Calculated properties

HSE06 ΔSCF on r²SCAN+rVV10 geometries run on InGaZnO₄ (amorphous, bare surface), surface Ga atom (bonded to 4 O, and to S of the adsorbate; 1.7 Å below the adsorbate-free surface's top heavy atom) beside intact adsorbed H2S, coverage 0.86 × 10¹⁴ cm⁻² (remark: its lab check passed, but had no case like this; one small patch, and a learned potential made the glass; at best metastable, as a reacted form is lower) finished: core-level Ga 2p3/2 binding-energy shift (relative to the substrate's own line) = -0.16 eV